r²SCAN gives Ga on La's site in rhombohedral LaAlO3 (R-3c) a minimum Ga–O interatomic distance in charge state -2 of 2.65 Å and a displacement of Ga from the lattice site in charge state -2 of 0.01 Å. HSE06 predicts that the Ga_Y defect in yttrium aluminum garnet (Al5Y3O12) (remark: this charge state isn't settled) has a minimum Ga–O interatomic distance in charge state +3 of 1.92 Å and a displacement of Ga from the lattice site in charge state +3 of 0.69 Å.